Computed values

lead zirconate (PbZrO₃) (Amm2) was studied in optB88-vdW, where its CBM effective mass equals 0.35 m₀.
Within PBEsol, Cs₂TeCl₄Br₂ (I4/mmm) is found to have a CBM effective mass of 0.52 m₀.
Al₂B₂N₃As (Imm2) was studied in HLE16, where its CBM effective mass equals 0.61 m₀.
sodium bismuth tungstate (NaBiW₂O₈) (C2/m) was studied in r²SCAN, where its CBM effective mass equals 1.35 m₀.
ordered BeSiP₁.₅As₀.₅ (C2) was studied in PBEsol, where its CBM effective mass equals 0.32 m₀.
GeBi₂Te₄ (R3̄m) (-3.6% uniaxial strain along [11-20]) was studied in r²SCAN+rVV10, where its CBM effective mass equals 0.12 m₀.
AgAlTiSe₄ (I4̄) was studied in PBEsol, where its CBM effective mass equals 0.90 m₀.
krypton (Kr) (P6₃/mmc) was studied in TASK, where its CBM effective mass equals 0.53 m₀. When Kr (solid, Fm-3m) is measured, the electron mass is 0.5 m_e (from Wannier series of methyl iodide impurity, impurity absorption spectra).
Within r²SCAN, ordered In₀.₅Sc₀.₅BN₂ (P3m1) is found to have a CBM effective mass of 0.42 m₀.
C₆H₆N₄O₂ (P1̄) (at 4 GPa) was studied in rVV10, where its CBM effective mass equals 2.28 m₀.
Within HLE17, Ga₂Al₂BP₅ (R3m) is found to have a CBM effective mass of 0.22 m₀.
α-lithium iodate (-1% uniaxial strain along [0001]) was studied in PBEsol, where its CBM effective mass equals 0.74 m₀.
Within r²SCAN+rVV10, V₂OH₂F₂ (C2/c) (remark: doubtful) is found to have a CBM effective mass of 4.42 m₀.
Within PBEsol, CuInSi₂O₆ (R3) (+1% biaxial strain in the (0001) plane) (remark: doubtful: the gap is so narrow that the bands may be inverted) is found to have a CBM effective mass of 0.36 m₀.
Cs₂HI (P4/mbm) (+1% biaxial strain in the (001) plane, other dimensions held) was studied in PBEsol, where its CBM effective mass equals 0.60 m₀.
Within r²SCAN+rVV10, AlBNP (C2/m) is found to have a CBM effective mass of 0.56 m₀.
C₁₀H₆Cl₂N₂S₂ (P1̄) (at 2 GPa) was studied in MGGAC, where its CBM effective mass equals 0.95 m₀.
tetragonal lead titanate (P4mm) (+1.5% shear strain between [110] and [001]) was studied in HISS (remark: doubtful), where its CBM effective mass equals 1.06 m₀.
Within r²SCAN+D3(BJ), C₄H₁₂F₄O₂Te₂Sn₂ (P1̄) is found to have a CBM effective mass of 0.96 m₀.
Within r²SCAN+D3(BJ), C4H12Ag2N4O8Pt (P21/c) (at 0.5 GPa) is found to have a CBM effective mass of 2.00 m₀.
Within SCC-DFTB+LJ (tight binding), C₂₈H₁₄O₆ (P2₁/c) (at 4 GPa) (remark: doubtful) is found to have a CBM effective mass of 8.15 m₀.
Within HSE06, monoclinic aluminum niobate (+3% shear strain between [100] and [010]) (remark: doubtful) is found to have a CBM effective mass of 1.28 m₀.
Al2SeSCl2 (Pm) (+2.4% uniaxial strain along [010], other dimensions held) was studied in TASK (remark: doubtful), where its CBM effective mass equals 0.46 m₀.
Within PBEsol, ordered Ga₀.₄Al₀.₆P (R3m) (+3.6% uniaxial strain along [11-20], other dimensions held) is found to have a CBM effective mass of 0.35 m₀.
Within HSE06, Cs₂N₃Br (P4/mbm) (remark: doubtful) is found to have a CBM effective mass of 0.68 m₀.
C₄H₄N₈O₂ (P2₁/c) (+2.4% uniaxial strain along [001], other dimensions held) was studied in rVV10 (remark: doubtful), where its CBM effective mass equals 5.09 m₀.
Within r²SCAN, HgPb₃S₃Se (R3m) is found to have a CBM effective mass of 0.24 m₀.
Within PBEsol, Cd₃Be₅S₄Se₄ (P3m1) (at 16 GPa) (remark: doubtful: the gap is so narrow that the bands may be inverted) is found to have a CBM effective mass of 0.17 m₀.
MgZn₂InGaO₆ (Pm) (+0.5% biaxial strain in the (001) plane) was studied in r²SCAN, where its CBM effective mass equals 0.24 m₀.
C₄S₆ (P2₁/c) (at 1.5 GPa) was studied in r²SCAN+D4 (remark: doubtful), where its CBM effective mass equals 1.10 m₀.
Within SCAN+rVV10, Ga2Al3BN6 (R3) is found to have a CBM effective mass of 0.28 m₀.
Within r²SCAN+D3(BJ), ordered In₀.₃₇₅Ga₀.₆₂₅Se₀.₆₂₅S₀.₃₇₅ (P3m1) is found to have a CBM effective mass of 0.16 m₀.